cubic CaF2, Sb-on-Ca substitution; DFT-r2SCAN (remark: this charge state isn't settled); Q_Bader(Sb), q = -5 -1.97 e
alpha-TeO2 (P41212), Sb on Te's site; DFT-r2SCAN; Q_Bader(Sb), q = +1 2.94 e; Q_Bader(Sb), q = -1 2.05 e